formula & symmetry & case & functional & remark & result \\
\hline
hydroxylated monoclinic HfO2(-111), with 2.3 terminal OH and 2.3 bridging OH per nm² & - & C atom (in C9H17HfN2O3; bonded to H, 2 C and Hf; one of 5 alike) of the adsorbed product of the step O-Hf(C5H5)(NMe2)2* + O3 → O-Hf(C5H5)(NMe2)(NMeCH2-OOOH)* (earlier: HfCp(NMe2)3 binds at O-H and loses NMe2 as HNMe2), coverage 0.76 per nm² & r²SCAN ΔSCF on r²SCAN+rVV10 geometries & not checked against measurements; the product may have lower forms & C 1s XPS chemical shift vs. C bonded to H, 2 C and Hf in the free HfCp(NMe2)3 molecule -0.25 eV \\
Pca2₁ ZrO$_2$ with 6.25% La on cation sites, compensated by vacancies on 1.56% of O sites & - & +3% biaxially strained (001) film, disorder represented by a single Zr$_{30}$La$_2$O$_{63}$ SQS, concerted polarization flip via Pbcm as the oxygens pass between cations from one side of their plane to the other & HSE06 on r²SCAN+rVV10 geometries & - & calculated energy band gap (at the transition state) 4.42 eV \\
pre-reaction complex of the gas-phase ligand exchange WO(CH$_3$)$_2$F$_2$ + Al(CH$_3$)$_3$ → WO(CH$_3$)$_3$F + Al(CH$_3$)$_2$F & - & spin-zero state & ωB97M-V//ωB97X-D3(BJ) & not checked against measurements & enthalpy relative to the separated reactants at 298 K -53.1 kJ mol⁻¹ \\
O2 adsorbed on Ge(100)-(2×1), with one SH and one H on each dimer, and every SH on the same side of the row & - & coverage 0.78 per nm², intact & RPBE-D3//r²SCAN+rVV10 & not checked against measurements; at best metastable, as a reacted form is lower in r2SCAN+rVV10 & adsorption energy, defined as E(adsorbate/surface) − E(surface) − E(free adsorbate) -0.08 eV \\
MoF$_5$* → MoF$_4$* + F* on Mo(110) precovered with 10.7 CO/nm² & - & surface cell area 1.12 nm² & RPBE//rev-vdW-DF2 & the reactant is unbound in this method, so this means little & E$_a$ from the adsorbed reactant 0.10 eV \\
hexagonal GaN & - & germanium substitutional on gallium paired with a manganese substitutional on gallium (Ge$_{Ga}$–Mn$_{Ga}$), ground-state structure at each charge state q & DD-r²SCAN & not checked against measurements & P$_{min}$ (q = +1, E$_F$ at VBM), lowest principal value of the elastic dipole tensor P$_{ij}$ (P > 0 for expansion) -5.5 eV; second-largest principal value of the elastic dipole tensor P$_{ij}$ at q = +1 with the Fermi level at the valence band edge (positive sign for expansion) 3.6 eV; P$_{max}$(q = +1, E$_F$ = E$_{VBM}$), largest eigenvalue of the elastic dipole tensor (positive = expansion) 4.9 eV \\
SiCl$_3$OCH(CH$_2$N(CH$_3$)$_2$)(CH$_3$) on the Ni/Si-terminated NiSi(010) surface (axis convention b < a < c) & - & - & rev-vdW-DF2 & the surface itself rearranges & adsorption-induced change in zero-point energy 0.04 eV; adsorbate net charge from Bader charge analysis -0.08 e; ΔWF on adsorption, 1.73 nm² per adsorbate -0.77 eV; ω$_{max}$ of the adsorbate (harmonic) 3047 cm⁻¹ \\
bixbyite In$_2$O$_3$ & Ia$\bar{3}$ & titanium substitutional on indium paired with a vacant indium site (Ti$_{In}$–Va$_{In}$), In sites: CN = 6 to O, d$_{avg}$ = 2.18 Å, and CN = 6 to O, d$_{avg}$ = 2.19 Å, M = 1 μB (q = -1), 0 μB (q = -2), metastable at q = -1 & r2SCAN & one charge is never the lowest (negative U); such energies were too low in their lab check & vertical defect-to-conduction-band transition energy, initial charge -2 1.26 eV \\
rhombohedral Sb$_2$Te$_3$ & R$\bar{3}$m & barium substitutional on antimony (Ba$_{Sb}$) & r²SCAN+rVV10 & - & QTAIM charge of the Ba atom with the defect in the -1 charge state 1.33 e \\
MgZn7Se8 & F-43m & Ag on Mg's site, an ordered alloy & r2SCAN & - & nearest-neighbour distance d$_{NN}$ of Ag (neighbour: Se), charge 0 2.56 Å; displacement of Ag from the lattice site in charge state 0 0.02 Å; nearest-neighbour distance d$_{NN}$ of Ag (neighbour: Se), charge -1 2.59 Å; displacement of Ag from the lattice site in charge state -1 0.02 Å \\
isolated W adatom at the B-type step (triangular microfacet) on Re(0001) & - & - & PBEsol & the same calculation in r2SCAN+rVV10 missed its lab check on barriers & activation energy for adatom hopping on the upper terrace 0.399 eV; barrier to adatom hopping along the ascending step edge, on the lower terrace side 0.454 eV; activation energy for hopping down over the step edge, starting at the upper edge 1.688 eV; Ehrlich–Schwoebel barrier for hopping (step-descent saddle energy minus terrace saddle energy) 1.322 eV; interlayer diffusion barrier by the exchange (push-out) mechanism, from the upper step edge 0.855 eV; Ehrlich–Schwöbel barrier via atomic exchange (saddle-point energy at the step minus that on the terrace) 0.489 eV \\
the reaction SiBr3CH3* → SiBr2CH3* + Br* on Si/Ti-terminated C54-TiSi2(131) (axes a < b < c) & - & - & RPBE//rev-vdW-DF2 & - & E$_a$ from the adsorbed reactant 0.13 eV; TS energy vs. gas-phase reactant 0.05 eV \\